Simulation summary

hexagonal NbMoSi in P-62m, #189 by PBEsol → bulk modulus K 233 GPa
tetragonal SrNiRuGe2 in I-4m2, #119, +1.5% biaxial strain in the (001) plane by r²SCAN+rVV10 → atomic volume 18.5 Å^3/atom